Simulation summary

| Formula | Symmetry | Functional | Magnetic moment [μB/atom] |
|---|---|---|---|
| Ca3Mo2O7 | Cmc21 | DFT-r2SCAN | 0.00 |